Calculated properties

With r²SCAN+rVV10, we obtain for TaCl5/wz-ZnO(10-10) (clean) (coverage 0.75 per nm², reacted: split into TaCl3 (on O and Zn) and 2 × Cl (on Zn), 2 Ta-Cl bonds opened) (remark: not checked against measurements; other products may be lower) a reactive adsorption energy relative to the gas-phase molecule (negative = exothermic) of -4.06 eV.
With ωB97M-V//r²SCAN+rVV10, we obtain for SiH3(NiPr2) on (2×1) Si0.5Ge0.5(100) with the dimer dangling bonds saturated by chlorine, one Cl per dimer atom (coverage 0.82 per nm², reacted: split into SiC6H16NCl (with Cl from the surface, unbound) and H (on Ge), 1 Si-H bond opened) (remark: not checked against measurements; one random arrangement of the alloy; other products may be lower) a reactive adsorption energy relative to the gas-phase molecule (negative = exothermic) of -1.14 eV.
With r²SCAN+rVV10, we obtain for BCl3 adsorbed on tetragonal SrTiO3(001) with a hydroxylated SrO termination carrying 3.3 OH shared between two Sr atoms and 3.3 lattice OH per square nanometre (coverage 0.83 per nm², reacted: split into BCl2 (on O and Sr) and Cl (on Sr), 1 B-Cl bond opened) (remark: not checked against measurements; the real surface's reconstruction is left out; the surface is metastable, as it has a lower form; other products may be lower) a reactive adsorption energy relative to the gas-phase molecule (negative = exothermic) of -3.47 eV.
Calculations on MoO2Cl2/Si(111):OH, with each top-layer Si bonded to a single OH (coverage 0.87 per nm², reacted: split into MoOCl2 (on O) and O (on Si), 1 Mo-O bond opened) with r²SCAN+rVV10 (remark: not checked against measurements; an idealized termination; other products may be lower) yield a reactive adsorption energy relative to the gas-phase molecule (negative = exothermic) of -1.70 eV.
Calculations on SiH3(NMe2) adsorbed on AlN(0001), with OH on three in four of the top Al atoms and H2O on the rest (coverage 1.00 per nm², reacted: SiC2H10N (with H from the surface, unbound)) with r²SCAN+rVV10 (remark: not checked against measurements; the slab has an unscreened polarization field; the surface is metastable, as it has a lower form; other products may be lower) yield a reactive adsorption energy relative to the gas-phase molecule (negative = exothermic) of -0.64 eV.